We ran transition-state theory on r2SCAN+rVV10 (no better than guessing on published processes) on the initial uptake of MoO2Cl2 after the inhibitor (dimethylamino)trimethylsilane (100 Pa; a full layer wherever it stays) on bare Mo(110) versus dried amorphous SiO2, with strained, exposed Si and 1.4 free OH per nm² (precursor at 10 Pa) (remark: this method missed its lab check on sticking probabilities; first steps on ideal surfaces, not a film's selectivity; one patch of a glass that a learned potential made; the limits are for a further step that takes 1 s or no time; the slab has a lower form; this approach missed its lab check on selectivity; uptake on Mo(110) may be too high) and found that its lower limit of log10 of the uptake rate on Mo(110) over that on dried SiO2 (400 °C) is 4.5, its lower limit of log10 of the uptake rate on Mo(110) over that on dried SiO2 (550 °C) is 4.4, its upper limit of log10 of the uptake rate on Mo(110) over that on dried SiO2 (400 °C) is 5.6 and its upper limit of log10 of the uptake rate on Mo(110) over that on dried SiO2 (550 °C) is 7.7.